Computed values

Calculations on an Au$_{5}$Al(10$\bar{1}$0) slab (P$\bar{6}$2m) (12.9 Å film) with HSE12s yield a calculated band gap E$_{g}$ of 0.00 eV.
With PBEsol, we obtain for LaPdIn$_{4}$Ga$_{2}$ (P4/mmm) a density of states within about 0.4 eV of the Fermi energy of 0.315 states/eV per atom.
Calculations on VW (Fd-3m) with r2SCAN+SOC yield a density of states within about 0.4 eV of the Fermi energy of 0.963 states/eV per atom.
With WC, we obtain for Sc$_{4}$Li$_{2}$AlGa$_{3}$ (Amm2) (remark: doubtful: it includes the strain energy of another functional's geometry) an enthalpy of mixing ΔH$_{mix}$ from the P4/mbm end members Sc$_{2}$LiGa$_{2}$ and Sc$_{2}$LiAl$_{2}$ of 1.164 meV atom⁻¹.
Calculations on a CaMg$_{3}$Zn(010) slab (P2$_{1}$/m) (8.5 Å film) with HSE06 (remark: doubtful) yield a density of states within about 0.2 eV of the Fermi energy of 0.374 states/eV per atom.
Calculations on an YCuPb(10$\bar{1}$0) slab (P6$_{3}$mc) (15.8 Å film) with HSE06 (remark: doubtful: it includes the strain energy of another functional's geometry) yield a γ$_{surf}$ of 1.37 J/m².
Calculations on a phosphorus substitutional on sulfur (next to 6 Ca) in Ca$_{2}$MgS$_{3}$ (P$\bar{3}$m1) (1 in 12) with HSE06 yield a calculated width of the largest electronic gap close to E$_{F}$ of 2.288 eV, a calculated highest occupied to lowest unoccupied eigenvalue gap of 0.000 eV, a net spin magnetic moment per cell of 1 μB and a largest local spin magnetic moment μ$_{spin}$ of 0.330 μB.
Calculations on a Zr$_{2}$AuAl$_{2}$(100) slab (P4/mbm) (9.8 Å film) with r2SCAN yield a γ$_{surf}$ of 1.90 J/m².